[r²SCAN+rVV10] ZrSeS (P3̄m1): formation energy = -1.7 eV per atom
[HSE06] AgHgOBr (P2₁/c): calculated band gap = 1.9 eV
[r²SCAN+U] Cs₃NiGeO₅ (Cc): magnetic moment = 0.0 μB per atom
[r²SCAN] Ni₂Ga₂S₅ (P3̄m1): largest atomic moment = 1.33 μB, magnetisation = 0.00 T, lead of parallel spins over the best other order = -185 meV per magnetic atom